TiNi<sub>2</sub>Al<sub>3</sub> [P-3m1], neutral vacant Ni site (Va<sub>Ni</sub>), supercell size: 24 atoms
functional: DFT-PBE
DOS near E<sub>F</sub> (about ±0.4 eV): 0.755 states/eV per atom

Ta5Ge3 [Fmmm], In substituting for Ge (9-fold site), 1 in 12
functional: DFT-PBEsol
DOS near E<sub>F</sub> (about ±0.4 eV): 0.358 states/eV per atom

Nb<sub>2</sub>WMoS<sub>8</sub> [Pmm2]
functional: DFT (LDA)
DOS near E<sub>F</sub> (about ±0.4 eV): 0.435 states/eV per atom

Y<sub>2</sub>CuGa<sub>8</sub> [Cmmm]
functional: DFT (r2SCAN)
DOS near E<sub>F</sub> (about ±0.4 eV): 0.323 states/eV per atom

hcp elemental silver [P6<sub>3</sub>/mmc], Ge substitutional (Ge<sub>Ag</sub>), on 1 of 36 sublattice sites
functional: DFT-PBEsol
DOS near E<sub>F</sub> (about ±0.4 eV): 0.276 states/eV per atom

fcc cobalt, Fe substitutional (Fe<sub>Co</sub>), on 1 of 27 sublattice sites
functional: DFT-PBE
DOS near E<sub>F</sub> (about ±0.4 eV): 1.131 states/eV per atom
near-E<sub>F</sub> spin polarization: -59.84 %
net μ<sub>spin</sub> per cell: 44.47 μB
maximum spin magnetic moment on a single atom: 2.485 μB

GeSi<sub>7</sub> [R3], neutral vacant Si site (Va<sub>Si</sub>) (site 1 of 3), supercell size: 32 atoms
functional: DFT (LDA)
DOS near E<sub>F</sub> (about ±0.4 eV): 0.182 states/eV per atom

Hf<sub>3</sub>P<sub>2</sub> [Pnma], neutral O interstitial defect (O<sub>i</sub>), supercell size: 40 atoms
functional: DFT (r2SCAN)
DOS near E<sub>F</sub> (about ±0.4 eV): 0.414 states/eV per atom